Calculations on GeH4 adsorbed on a-SiO$_2$ in the dried state (surface concentration of free OH: 1.4/nm²) with Si sites that are strained and exposed (supercell area 1.45 nm², p$_{gas}$ = 10 Pa) with transition-state theory on optB88-vdW//r2SCAN+rVV10 (remark: not checked against measurements; one patch of a glass that a learned potential made; the slab has a lower form) yield a log10 of the equilibrium fractional coverage by the intact molecule, ignoring reactions (250 °C) of -6.7.